Computed values

At the r2SCAN level, MoTa$_6$ (I4/mmm) shows a L* value of 73, an a* coordinate in CIELAB color space of 1, a yellowness (b*) of -1 and a C*$_{ab}$ of 2.
At the r2SCAN level, AgCu$_3$ (C2/m) shows a L* value of 86, an a* coordinate in CIELAB color space of 2, a yellowness (b*) of 8 and a C*$_{ab}$ of 8.